Compound & Space group & Theory & Formation energy [eV/atom] \\
\hline
orthorhombic B2 Mg1 O8 Si2 & Pnma & r2SCAN & -2.83 \\